{"compound": "Ga6PSb3As2", "space_group": "No. 5", "method": "HSE06", "ΔE_mix vs. C2 Ga6PAs5 and C2 Ga6PSb5 [meV per atom]": 31.82}